{"compound": "lithium metaplumbate", "space_group": "C2/c", "method": "a calculation of effective masses (r2SCAN on HSE06+D3's structure, without spin-orbit coupling)", "minimum eigenvalue of the hole effective-mass tensor [m₀]": 0.75, "hole effective mass in the heaviest direction [m₀]": 4.01, "vertical energy spacing from the valence band edge to the next band below [eV]": 0.20, "smallest splitting between the lowest and next conduction bands near the conduction band minimum [eV]": 3.73, "minimum splitting between the top two valence bands near the VBM [eV]": 0.02}
{"compound": "WSe₂ containing 10^17.5 As atoms/cm³, grown at 1025 °C and anion richness 0.12 (0 = anion-poor, 1 = anion-rich)", "method": "r2SCAN", "log10 hole carrier concentration (cm-3)": 17.32, "acceptor level above the valence band maximum [eV]": 0.0903, "log₁₀(solubility/cm⁻³)": 20.10, "thermodynamic supersaturation [eV]": -0.914}